DFT results

Compound  Case  Method  Remark  E_pass with O2 and H2 molecules, E_F at midgap of Si0.75Ge0.25, negative means exothermic [eV]  ΔE_r of passivation by H2O releasing 1/2 H2 (ΔE_r < 0 exothermic), E_F = midgap of Si0.75Ge0.25 [eV]
Ge dangling bond (backed by two Si and one Ge) with added OH near the interface of SiO2 on relaxed Si0.75Ge0.25(001)  0.9 Å from interface 1 on the Si0.75Ge0.25 side  r²SCAN  one site in one model; the site was built around H, so may be tight; a lower structure may be missing; not checked against measurements  -3.46  -0.98